Formula & Space group & Case & Theory & Remark & Work function [eV] \\
\hline
Ag1 Ir2 Mg3 & - & (110) film, approximately 11 Å thick, indexed in the ordered unit cell, with Au on the outermost Ag sites & r2SCAN & - & 4.38 \\
Al1 Ba1 Pd1 Zn1 & R3m & (11-20)-oriented surface, 8.7 Å slab & r2SCAN+SOC & - & 2.60 \\
Cu1 Ni1 & Pnma & (100)-oriented surface, 10.5 Å slab & HSE06 & doubtful & 4.36 \\
Al1 Sc2 Zn2 & P4/mbm & (100)-oriented surface, 10.1 Å slab & AM05 & - & 2.62 \\
Ca1 Cu2 Ge2 Y1 & P-3m1 & (11-20)-oriented surface, 6.3 Å slab & r2SCAN+SOC & - & 4.10 \\
Tc2P3 & C2/m & (100) surface, 5.1 Å film & r2SCAN & - & 4.99 \\
ZrTaW2C4 & P21/m & (010) surface, 7.8 Å film & HSE06 & - & 3.95 \\
Cu2 Ge1 S3 & Imm2 & (010)-oriented surface, 11.0 Å slab & PBEsol & doubtful & 4.76 \\
Au2 Cu1 In1 & I4/mmm & (100)-oriented surface, 6.3 Å slab & r2SCAN & - & 4.53 \\
Co2 Mg1 Nb1 & P4/mmm & (110)-oriented surface, 4.3 Å slab & r2SCAN & doubtful & 4.09 \\
In1 La1 Mg1 Sr1 & P4mm & (110)-oriented surface, 8.4 Å slab & HSE06 & - & 3.06 \\
Co2 Pt1 W1 & I-4m2 & (100)-oriented surface, 5.5 Å slab & r2SCAN+rVV10 & - & 4.86 \\
Mn1 Zr4 & I4/m & (110)-oriented surface, 11.0 Å slab & vdW-DF-C09 & - & 2.99 \\
Au1 Ca4 N2 Sn1 & Amm2 & (010)-oriented surface, 8.7 Å slab & HSE06 & - & 3.10 \\
Mo6 Nb3 W1 & P21/m & (010)-oriented surface, 8.9 Å slab & HSE06 & - & 4.47 \\
Ag6 Ca1 Sr2 & - & (10-10) film, ~7 Å thick ({11-20} of the parent hexagonal lattice), outermost Ag replaced by Au & GAM & - & 3.55 \\
Mo2 Re1 S1 Se5 & Cm & sheet, 2L & HSE06+D3(BJ) & - & 3.99 \\
Sc8InS4 & I4/m & (101) surface, 6.9 Å film & MVS & - & 3.19 \\
Fe4 Mn3 & R3m & (11-20)-oriented surface, 4.9 Å slab & PBEsol & not the ground state; doubtful & 4.13 \\
In1 Se3 Y1 & R3m & sheet, 2L & mTASK & doubtful & 3.60 \\
S3 Se1 Sn1 Ti1 & Imm2 & (110)-oriented surface, 5.0 Å slab & HSE06 & - & 5.09 \\
TiNb2Mo3 & Cmm2 & (100) surface, 9.5 Å film & HSE06 & - & 3.65 \\
Cl6 Cs2 Mn1 Tl1 & - & (110) film, approximately 8 Å thick, indexed in the ordered unit cell, with I on the outermost Cl sites & PBEsol+U & doubtful & 5.59 \\
Fe2 Ti1 Zr1 & P4/mmm & (110)-oriented surface, 8.5 Å slab & r2SCAN & - & 4.21 \\